Within r2SCAN meta-GGA, MgZrN2 (R-3m) is found to have a shear modulus of 134 GPa and a Young's modulus of 325 GPa.
Within r2SCAN meta-GGA, a neutral S vacancy in Ba7Ge2S6 (Imm2) is found to have a change of the net moment by a vacancy of 0.00 μB.